Simulation summary

Task: estimate the DFT (PBEsol) result for V_Ta-mediated Si_Ta diffusion in bcc Ta (path: the lowest for long-range travel) (remark: a rival form or path lies close; this method missed its lab check).
Answer: pressure derivative of the migration barrier, dE_m/dP 0.5 Å3, strain derivative of the migration barrier for biaxial strain in the (110) plane (tensile positive), minimum over orientations -51 meV/%, strain derivative of the migration barrier for biaxial strain in the (110) plane (tensile positive), maximum over orientations 47 meV/%, minimum strain derivative of the migration barrier over orientations, uniaxial stress along [100] (tensile strain positive) -5 meV/% and max. dE_m/dε over orientations (uniaxial stress ∥ [100], tensile ε > 0) 4 meV/%

Task: estimate the r2SCAN meta-GGA result for B hopping between interstitial positions in ferroelectric orthorhombic HfO2 (path: the lowest for long-range travel along one line, charge -1) (remark: a rival form or path lies close; not checked against measurements).
Answer: pressure derivative of the migration barrier, dE_m/dP 4.4 Å3, dE_m/dε for in-plane biaxial strain, (001) plane (ε > 0 in tension) -14 meV/% and slope of the hopping barrier versus tensile strain for uniaxial loading along [100] -15 meV/%